DFT results

r2SCAN-D4//ωB97X-D3(BJ) predicts that dissociative electron attachment to gas-phase GaHCl yielding GaCl⁻ + H (remark: not checked against measurements) has a thermochemical threshold E_th(0 K) of 0.80 eV.
DD-RSH-CAM gives Ir on W's site in 2H-WSe2 (space group P63/mmc) (remark: spin-orbit coupling matters here, and is left out; less sure for a partly filled d or f shell) a (+/0) donor level above the valence band of 0.63 eV, a (+/0) donor level below the conduction band of 0.88 eV, a (0/-) acceptor level above the valence band of 0.91 eV and a (0/-) acceptor level below the conduction band of 0.59 eV.
PBEsol (partly with r2SCAN force constants) + T-matrix gives oxygen in an interstitial position (Oᵢ) in GaN (gallium nitride) (charge +1, 1 unpaired electron) (remark: not checked against measurements; the defect's scattering is probably a little low; a weak resonance can come from the cell's size; leaves out scattering by the defect's spin or reorientation; from a small supercell, whose images affect the defect strongly) a ν_res for phonon scattering of 3.4 THz.
r2SCAN+rVV10 predicts that MoO2Cl2 adsorbed on a full inhibitor layer of butanoic acid (bound by nPrCOOH + OH* → C4H7O2* + H2O; 3.4 per nm²), less one molecule per cell, on amorphous SiO₂ surface with an OH density of 4.1 nm⁻² (1.45 nm² cell) (remark: not checked against measurements; one patch of a glass that a learned potential made; the slab has a lower form) has a non-dissociative adsorption energy (negative if bound) of -0.77 eV.
PBEsol predicts that off-center B on the Mo site in MoSi₂ (molybdenum silicide) (space group No. 139) (remark: not checked against measurements) has a formation energy relative to the most stable B site in the extreme Mo-rich limit, where a native defect has zero formation energy of 7.96 eV, a formation energy relative to the most stable B site in the extreme Si-rich limit, where a native defect has zero formation energy of 0.04 eV and a formation energy relative to the most stable B site, at the midpoint of the chemical potential range of 3.65 eV.
r2SCAN-D4//PBE0-D3(BJ) gives the gas-phase reaction Ge2H6 → GeH(GeH3) + H2 (remark: not checked against measurements) a reaction enthalpy at 298 K of 168.4 kJ/mol.
PBEsol gives indium replacing titanium (InTi) in TiSi₂ (titanium silicide) (space group No. 70) (with a the shortest axis and c the longest) (remark: not checked against measurements) a formation energy relative to the most stable In site in the extreme Ti-rich limit, where a native defect has zero formation energy of 3.33 eV, a formation energy relative to the most stable In site in the extreme Si-rich limit, where a native defect has zero formation energy of 0.00 eV and a formation energy relative to the most stable In site, at the midpoint of the chemical potential range of 0.68 eV.
LAK ΔSCF on r2SCAN geometries gives an O atom (of a hydroxyl; neighbours Zn at 2.02 Å (which has 4 O), Zn at 2.04 Å (4 O), Zn at 2.20 Å (5 O); H at 0.972 Å; 0.97 Å from the defect) at interstitial H (charge +1; as a hydroxyl; nearest metals Zn at 2.4 Å, Zn at 2.4 Å, Zn at 2.6 Å, Zn at 2.7 Å and Zn at 2.7 Å) in non-crystalline In-Zn oxide of metal composition In:Zn = 1:5 (remark: a learned potential made the glass; without the cell's charged background, about 0.2 eV higher per unit of positive charge) an O 1s chemical shift in binding energy, referenced to the average of all O sites in the defect-free film of 2.01 eV.
harmonic transition-state theory on rev-vdW-DF2 gives the reaction NH3* + F* → NH2* + HF* on Rh(111) precovered with 6.0 N per nm² (1.01 nm² cell) (remark: this method missed its lab check on clean surfaces' barriers; the layer rearranges into a lower form than its reference; the layer has a lower arrangement that the search missed) a log10 of the reverse rate constant in s⁻¹ at 300 °C, per site at unit coverages of 8.1.
r2SCAN predicts that off-center O on the Si site in NiSi₂ (nickel silicide) (space group No. 225) (remark: not checked against measurements; the real crystal may never be dilute in its defects) has a formation energy relative to the most stable O site in the extreme Ni-rich limit, where a native defect has zero formation energy of 0.00 eV, a formation energy relative to the most stable O site in the extreme Si-rich limit, where a native defect has zero formation energy of 1.83 eV and a formation energy relative to the most stable O site, at the midpoint of the chemical potential range of 0.70 eV.
harmonic transition-state theory on optB88-vdW//rev-vdW-DF2 predicts that the reaction NH3* → NH2* + H* on Ir(111) precovered with 1.9 acac per nm² (1.61 nm² cell, acac: acetylacetonate) (remark: the same calculation in rev-vdW-DF2 missed its lab check on clean surfaces' barriers) has a lg(k_fwd/s⁻¹) at 200 °C of 1.1, a lg(k_fwd/s⁻¹) at 300 °C of 3.2, a lg(k_fwd/s⁻¹) at 400 °C of 4.8 and a log10 of the reverse rate constant in s⁻¹ at 300 °C, per site at unit coverages of 7.4.
optB88-vdW//rev-vdW-DF2 predicts that CH3CH2CH3 adsorbed on Si-terminated ZrSi2(021) (axes c < a < b) (remark: the same calculation in rev-vdW-DF2 missed its lab check on binding energies) has an adsorption free energy in the harmonic approximation at 200 °C and 10 Pa of 0.71 eV, an adsorption free energy in the harmonic approximation at 300 °C and 10 Pa of 0.93 eV and an adsorption free energy in the harmonic approximation at 400 °C and 10 Pa of 1.14 eV.
r2SCAN gives a metal with a share of the trapped electrons at interstitial H (charge -1; with two electrons trapped on metals) in a-In–Ga–Zn–O with cation ratio In:Ga:Zn = 1:2:1 (remark: such values missed their lab check; a learned potential made the glass; some sites may ionize in a larger cell; some sites include a lasting rearrangement of the glass; most sites are probably less stable than at charge +1) a mean absolute ⁶⁷Zn NQCC (C_Q) across 4 sites where that atom is Zn of 22.7 MHz, a ⁶⁷Zn C_Q magnitude (min of 4 Zn sites) of 14.7 MHz, a max abs(C_Q) of ⁶⁷Zn over 4 sites where the atom is Zn of 27.5 MHz and a 1σ spread in the magnitude of C_Q(⁶⁷Zn) across 4 Zn sites of 5.6 MHz.
rev-vdW-DF2 predicts that an adlayer of NO on Al-terminated γ-TiAl(110) (1.37 nm² cell) has a work function Φ at 0.7 nm⁻² of 4.26 eV, a Δq_Bader per adsorbate (mean, negative for electron gain) at 0.7 nm⁻² of -2.10 e, a work function Φ at 2.9 nm⁻² of 4.30 eV and a Δq_Bader per adsorbate (mean, negative for electron gain) at 2.9 nm⁻² of -2.15 e.
PBE0-D3(BJ)/SMD//B3LYP-D4 predicts that the wet-etch reaction in which aqueous F⁻ breaks the Si-Si bond of silicon modeled as a Si(SiH₃)₂(OH)-SiH₃ cluster (4 further explicit waters, etchant at 1 mol/L, associative path) (remark: this method missed its lab check) has a Gibbs free energy barrier at 25 °C (largest rise from the reactants or any preceding minimum) of 73.9 kJ/mol and a log10 k (Eyring, per bond, k in s⁻¹, 25 °C, 1 M etchant) of -0.2.
rev-vdW-DF2//r2SCAN+rVV10 predicts that Mo(C6H6)2 adsorbed on a full inhibitor layer of (dimethylamino)trimethylsilane (bound by SiMe3(NMe2) + H* → SiC3H9* + C2H7N; 2.7 per nm²), less one molecule per cell, on amorphous Al₂O₃ surface with an OH density of 7.2 nm⁻² (1.11 nm² cell) (remark: not checked against measurements; a structure isn't fully relaxed; one patch of a glass that a learned potential made; the slab has a lower form) has a non-dissociative adsorption energy (negative if bound) of -0.83 eV.
r2SCAN predicts that complex of one oxygen vacancy and 2 hydrogen atoms near the a-Al₂O₃/a-InGaZnO₄ interface (0.4 Å into the amorphous Al2O3 from interface 2) (remark: one site in one model; includes a wider rearrangement of the stack; an unsure charge correction; a lower structure may be missing; not checked against measurements) has an E_B (positive = exothermic binding) from 2 atomic H, same charge +2 on both sides of the reaction of 5.07 eV.
RPBE//r2SCAN+rVV10 predicts that the reaction LaI3* → La vacancy + LaI3(g) at a top La atom (originally bonded to 9 F) on LaF₃ (0001) (1.33 nm² cell) (remark: not checked against measurements) has a desorption energy (E_des) of the etch product of 2.85 eV.
PBE0-D3(BJ)//ωB97X-D3(BJ) predicts that dissociative electron attachment to gas-phase BO(OH) yielding O⁻ and B(OH) (remark: not checked against measurements) has a thermochemical threshold E_th(0 K) of 6.34 eV.
r2SCAN+rVV10 gives the reaction O-H* + MoO2Br2 → O-MoO2Br* + HBr on hydroxylated m-ZrO₂(-111), bridging OH coverage 4.5 nm⁻² (1.33 nm² cell) (remark: this method missed its lab check on barriers; includes a rearrangement of the surface; the adsorbed molecule has a nearly broken bond) an activation barrier from the adsorbed state of 0.61 eV.
rev-vdW-DF2 on r2SCAN+rVV10 geometries gives one CO molecule on freestanding O-doped porous monolayer h-BN (one N and the three adjacent atoms removed, O substituting for the 6 rim atoms) (remark: r2SCAN+rVV10 missed its lab check on the few such cases measured; partly strain, at r2SCAN+rVV10's lattice constant) a ΔE_TS for permeation (vs. free gas) of 0.75 eV and a ΔE‡ for passage through the sheet from the physisorption well of 0.91 eV.
r2SCAN+rVV10 gives a C atom (bonded to H and 2 N) of intact adsorbed 1,2,4-triazole on bare (110)-oriented tungsten surface (coverage 0.88 per nm²) a C-H bond distance of 1.08 Å, a smallest bond length d(C–N) of 1.37 Å, a d_max(C–N) of 1.39 Å and a vertical distance above the highest heavy atom of the adsorbate-free surface of 2.2 Å.
ωB97M-V//ωB97X-D3(BJ) gives the gas-phase dissociation LaCl2(NHMe)⁺ → LaCl(NHMe)⁺ + Cl (remark: not checked against measurements) a ΔE_diss(0 K) of 2.69 eV.
HSE06//r2SCAN+rVV10 gives the reaction OH(surface) + HBr(g) → Br(surface) + H2O(g) on reconstructed hydroxylated (0001) surface of hexagonal La₂O₃ with 10.0 of its OH groups per nm² replaced by bromine (1.20 nm² cell) (remark: not checked against measurements; a rebuilt layer, which a real surface needn't reach) a mean energy change of the reaction on going from zero to this coverage of -0.87 eV and a mean differential reaction energy over the coverage step from 7.5 per nm² to this coverage of -0.65 eV.
ωB97M-V/SMD//B3LYP-D4 with no outer waters predicts that the neutral complex [Ni(CH₂N₅)(OH)(H₂O)₄] in water (octahedral, triplet, ligand bound by 1 ring N; ligand, in any protonation state: 5-aminotetrazolate) has a WBI(Ni–N_ring) of 0.21, a Ni–OH Wiberg bond index of 0.28 and a WBI(Ni–OH₂) of 0.14.
HSE06 predicts that iron replacing silicon (FeSi) in 4H-CSi (4H polytype, charge -1, spin 5/2, on the hexagonal site of Si, about C3v symmetry, nucleus: C with 3 Si at 1.84 to 1.85 Å and 1 Fe at 2.01 Å, 2.01 Å from the atom with the most spin, mean of 3 alike) has an A_iso(¹³C) of 3.38 MHz, a b(¹³C) (where A∥ = a + 2b) of 2.81 MHz, a Voronoi spin population of the atom of 0.143 electrons, a s-orbital spin population in the atom's PAW sphere of 0.004 electrons and a l = 1 component of the spin population in the atom's PAW sphere of 0.062 electrons.
r2SCAN gives an In atom (with a share of the trapped electrons; neighbours O at 2.14, 2.20 and 2.23 Å; nearest metal Ga at 2.60 Å; 2.33 Å from the defect) at an O vacancy holding one H (charge -1; as H on metal; the missing O was bonded to 1 In, 1 Ga and 1 Zn; nearest metals Zn at 1.8 Å, In at 2.3 Å, Ga at 2.8 Å, Zn at 3.2 Å and Ga at 3.5 Å) in amorphous In-Ga-Zn oxide (In:Ga:Zn = 1:3:2) (remark: not checked against measurements; a learned potential made the glass; metals trap two of the electrons, and in HSE06 such forms are almost never as stable as charge +1; includes a lasting rearrangement of the glass; without the cell's charged background, about 0.2 eV higher per unit of positive charge; with the core hole its sign may differ) an In 1s XPS binding energy shift (initial-state approximation) referenced to the mean of all In sites in the defect-free film of 0.31 eV and an initial-state ΔBE(In 1s) vs. the same atom without the defect of -0.03 eV.
r2SCAN+rVV10//rev-vdW-DF2 predicts that Al(CH2CHCH2) adsorbed on Al/Co-terminated CoAl(110) (remark: the same calculation in rev-vdW-DF2 missed its lab check; the slab's lower magnetic state isn't used) has a reaction energy of formation from solid aluminum, gaseous CH₄ and gaseous H₂ of 1.30 eV.
rev-vdW-DF2 gives Ru(CH₃C(O)CHC(CH₂)O)* → Ru* + CH₃C(O)CHC(CH₂)O* on Ru(10-11) (remark: this method missed its lab check) a reaction barrier measured from the adsorbed reactant of 0.74 eV.
r2SCAN ΔSCF on r2SCAN+rVV10 geometries gives a C atom (in C3H7Cl2Si; bonded to 3 H and C) of reacted Si(nPr)Cl3 (split into C3H7Cl2Si (on Ti) and Cl (on Ti)) on bare (100) face of TiN (coverage 0.86 per nm²) (remark: not checked against measurements; other products may be lower) a core-level C 1s binding-energy shift (relative to C bonded to 3 H and C in gaseous Si(nPr)Cl3, after adding the adsorbate-free surface's work function) of -2.70 eV, an initial-state part of the C 1s shift (relative to C bonded to 3 H and C in gaseous Si(nPr)Cl3, after adding the adsorbate-free surface's work function) of -0.87 eV and a final-state (screening) part of the C 1s shift (relative to C bonded to 3 H and C in gaseous Si(nPr)Cl3, after adding the adsorbate-free surface's work function) of -1.83 eV.
a collision-limit estimate on ωB97M(2)//PBE0-D3(BJ) predicts that the gas-phase reaction Pt(dmap)2 → Pt(dmap) + dmap (dmap: 1-dimethylamino-2-propoxo) (remark: not checked against measurements; far from the other functionals) has an upper-bound log10 k(p→∞) at 200 °C, with k in s⁻¹ of -37.8, an upper-bound log10 k(p→∞) at 300 °C, with k in s⁻¹ of -27.1 and an upper-bound log10 k(p→∞) at 400 °C, with k in s⁻¹ of -19.7.
RPBE//rev-vdW-DF2 gives the reaction SiH3Cl* → SiH2Cl* + H* on Si-terminated Mo3Si(110) (remark: the top lies below the separated reactants or products) a reaction barrier measured from the adsorbed reactant of 0.16 eV and an E_TS − E(gas-phase reactant) of -0.73 eV.